- 1st TS of Nb-O scission in Nb2O5 wet etching (etchant H3PO4, water solvent, cluster model NbO(OH)2-ONbO(OH)2), 3 further explicit waters, etchant at 1 mol/L, a path on which the metal first binds the new group; at this point: Nb-O forms: ωB97M-V/SMD//B3LYP-D4 Wiberg bond index of the Nb–O bond to the leaving group 0.86, IAO-derived charge of the niobium center 1.91 e, IAO charge on the leaving O -0.81 e, Wiberg bond index (WBI) for the incipient Nb–O bond 0.11
- third intermediate in the aqueous cleavage of the Nb-O bond of NbO(OH)2-ONbO(OH)2 (a cluster model of Nb2O5) by H2O2 (keeping its O-O bond), 3 further explicit waters, etchant at 1 mol/L, a path on which the metal first binds the new group; at this point: with the bond whole and a new group other than water on the metal: ωB97M-V/SMD//B3LYP-D4 Wiberg bond index of the Nb–O bond to the leaving group 0.13, IAO-derived charge of the niobium center 1.79 e, IAO charge on the leaving O -0.79 e